Formula & Case & Method & Remark & Ga 2p3/2 chemical shift referenced to the substrate's own Ga 2p3/2 line [eV] \\
\hline
pristine β-Ga$_{2}$O$_{3}$(010) & surface Ga atom (bonded to 3 O, and to F of the adsorbate; 0.1 Å below the adsorbate-free surface's top heavy atom; one of 3 alike) beside reacted NF3 (split into NO (with O from the slab, with no bond to the surface) and 3 × F (on Ga)), coverage 0.73 per nm² & PBEsol ΔSCF on r²SCAN+rVV10 geometries & its lab check passed, but had no case like this; the surface is metastable, as it has a lower form; other products may be lower & 0.39 \\
clean GaN(10$\bar{1}$0) surface & surface Ga atom (bonded to H and 3 N; 0.2 Å above the adsorbate-free surface's top heavy atom) beside the adsorbed product of the step H2 → H* + H* (H2 dissociates at a bond to H), coverage 1.01 per nm² & HSE06 ΔSCF on r²SCAN+rVV10 geometries & its lab check passed, but had no case like this; the product may have lower forms & 0.27 \\